First-principles data

Compound; Space group; Case; Method; Magnetic moment [μB/atom]
YFe2B2; I4/mmm; -; r2SCAN+rVV10; 0.38
intermetallic CoInNi; P3m1, #156; -; rSCAN; 0.00
tin tantalum vanadium sulfide (SnTaVS6); -; isolated sheet; HSE06; 0.22
tin rhenium selenide (SnReSe4); P3m1, #156; 4 GPa; LDA; 0.13
Fe2TiO5 (ferric titanate); Cmc2_1, #36; -3% [100] uniaxial strain; revPBE; 0.00
zirconium niobium titanium oxide (ZrNbTi2O8); C222, #21; -; LAK; 0.08
infinite-layer CaCoO2; P4/mmm, #123; -; PBE; 0.48
bismuth iron aluminum oxide (Bi2FeAlO6); R-3, #148; -; HSE06; 0.50